| compound | space group | theory | result |
|---|---|---|---|
| CsNa2Pb2Br7 | I4/mmm | r²SCAN | band gap E_g neglecting spin-orbit coupling (r2SCAN) 2.35 eV |
| Cu2V3W(PO4)6 | P1 | r²SCAN+U | W-site μ_spin magnitude (incl. SOC) 0.39 Bohr magnetons; total spin mag. moment incl. SO coupling 4.98 μB per formula unit |